AgNa5P2 (space group P63/mmc)
functional: DFT-r2SCAN
mean Bader effective charge Q_B of Na: 0.80 e
mean Bader effective charge Q_B of Ag: -0.52 e
mean Bader effective charge Q_B of P: -1.74 e

Br6CsIn2Y (space group R3)
functional: r²SCAN+rVV10
mean Bader effective charge Q_B of Cs: 0.85 e
mean Bader effective charge Q_B of Y: 2.09 e
mean Bader effective charge Q_B of In: 0.74 e
mean Bader effective charge Q_B of Br: -0.74 e

ZrCoSn (space group F-43m)
functional: DFT-r2SCAN
mean Bader effective charge Q_B of Zr: 1.47 e
mean Bader effective charge Q_B of Co: -1.00 e
mean Bader effective charge Q_B of Sn: -0.47 e

Zr2AtCl5 (space group Amm2)
functional: r²SCAN+rVV10
mean Bader effective charge Q_B of Zr: 1.92 e
mean Bader effective charge Q_B of At: -0.45 e
mean Bader effective charge Q_B of Cl: -0.68 e

AgS3YYb (space group C2/m)
functional: DFT-r2SCAN
mean Bader effective charge Q_B of Ag: 0.34 e
mean Bader effective charge Q_B of Yb: 1.61 e
mean Bader effective charge Q_B of Y: 1.98 e
mean Bader effective charge Q_B of S: -1.31 e

WZ InP
functional: r²SCAN+rVV10
mean Bader effective charge Q_B of In: 0.97 e
mean Bader effective charge Q_B of P: -0.97 e

Al7CaCu2La2 (space group R-3m)
functional: DFT-r2SCAN
mean Bader effective charge Q_B of Ca: 1.37 e
mean Bader effective charge Q_B of La: 1.07 e
mean Bader effective charge Q_B of Cu: -1.77 e
mean Bader effective charge Q_B of Al: 0.00 e

Mg4RhIrSn2 (space group P-6m2)
functional: DFT-r2SCAN
mean Bader effective charge Q_B of Mg: 1.53 e
mean Bader effective charge Q_B of Rh: -2.57 e
mean Bader effective charge Q_B of Ir: -3.05 e
mean Bader effective charge Q_B of Sn: -0.26 e

C7H9N (space group Fdd2)
functional: r²SCAN+rVV10
mean Bader effective charge Q_B of C: 0.13 e
mean Bader effective charge Q_B of H: 0.05 e
mean Bader effective charge Q_B of N: -1.31 e

CoCrV6 (space group Pm-3)
functional: DFT-r2SCAN
mean Bader effective charge Q_B of V: 0.42 e
mean Bader effective charge Q_B of Cr: -0.91 e
mean Bader effective charge Q_B of Co: -1.59 e

As2CaCuY (space group P63mc)
functional: DFT-r2SCAN
mean Bader effective charge Q_B of Ca: 1.44 e
mean Bader effective charge Q_B of Y: 1.82 e
mean Bader effective charge Q_B of Cu: -0.12 e
mean Bader effective charge Q_B of As: -1.57 e

BaBi6Y5 (space group C2/m)
functional: r²SCAN+rVV10
mean Bader effective charge Q_B of Ba: 1.22 e
mean Bader effective charge Q_B of Y: 1.70 e
mean Bader effective charge Q_B of Bi: -1.62 e

Br5CuKSr (space group C2/c)
functional: r²SCAN+U+rVV10
mean Bader effective charge Q_B of K: 0.87 e
mean Bader effective charge Q_B of Sr: 1.59 e
mean Bader effective charge Q_B of Cu: 0.84 e
mean Bader effective charge Q_B of Br: -0.66 e

C14H12N2O6 (space group P21/c)
functional: r²SCAN+rVV10
mean Bader effective charge Q_B of C: 0.18 e
mean Bader effective charge Q_B of H: 0.10 e
mean Bader effective charge Q_B of O: -0.72 e
mean Bader effective charge Q_B of N: 0.33 e

LiRhSnZn (space group F-43m)
functional: DFT-r2SCAN
mean Bader effective charge Q_B of Li: 0.85 e
mean Bader effective charge Q_B of Rh: -1.10 e
mean Bader effective charge Q_B of Zn: 0.17 e
mean Bader effective charge Q_B of Sn: 0.08 e

Fe4Pd5Pt (space group P4/mmm)
functional: DFT-r2SCAN
mean Bader effective charge Q_B of Fe: 0.60 e
mean Bader effective charge Q_B of Pd: -0.44 e
mean Bader effective charge Q_B of Pt: -0.21 e

CHo2N2O2 (space group P-3m1)
functional: DFT-r2SCAN
mean Bader effective charge Q_B of Ho: 2.18 e
mean Bader effective charge Q_B of C: 1.76 e
mean Bader effective charge Q_B of O: -1.40 e
mean Bader effective charge Q_B of N: -1.66 e

Ba2CuSi (space group R3m)
functional: r²SCAN+rVV10
mean Bader effective charge Q_B of Ba: 0.80 e
mean Bader effective charge Q_B of Cu: -0.48 e
mean Bader effective charge Q_B of Si: -1.13 e

CaCu (space group Cmcm)
functional: DFT-r2SCAN
mean Bader effective charge Q_B of Ca: 1.30 e
mean Bader effective charge Q_B of Cu: -1.30 e

NiAs-type CrTe
functional: DFT-r2SCAN
mean Bader effective charge Q_B of Cr: 0.91 e
mean Bader effective charge Q_B of Te: -0.91 e

PdSc3Te2Zr3 (space group P-62m)
functional: DFT-r2SCAN
mean Bader effective charge Q_B of Sc: 1.29 e
mean Bader effective charge Q_B of Zr: 0.76 e
mean Bader effective charge Q_B of Pd: -2.59 e
mean Bader effective charge Q_B of Te: -1.78 e

KC8 (space group Fddd)
functional: DFT-r2SCAN
mean Bader effective charge Q_B of K: 0.82 e
mean Bader effective charge Q_B of C: -0.10 e

AtBaMnO2 (space group Cmcm)
functional: r²SCAN+U+rVV10
mean Bader effective charge Q_B of Ba: 1.55 e
mean Bader effective charge Q_B of Mn: 1.71 e
mean Bader effective charge Q_B of O: -1.27 e
mean Bader effective charge Q_B of At: -0.71 e

Ca2CoO6Sb (space group P21/c)
functional: r²SCAN+U
mean Bader effective charge Q_B of Ca: 1.61 e
mean Bader effective charge Q_B of Co: 1.78 e
mean Bader effective charge Q_B of Sb: 3.03 e
mean Bader effective charge Q_B of O: -1.34 e